Crystal  System  Method  Remark  TS Rh···O distance (bond cleavage) [Å]  Transition-state imaginary-mode wavenumber with immobile slab atoms, sign dropped [cm-1]  q_Bader(ads) at the TS [e]  ΔZPE‡ (forward) [eV]
the reaction Rh(hfac)(CO)2* → Rh(CO)2* + hfac* on Rh(211) precovered with 4.5 Si per nm²  1.78 nm² cell, hfac: hexafluoroacetylacetonate  rev-vdW-DF2  DFT didn't follow the whole path  3.15  79  -2.89  -0.04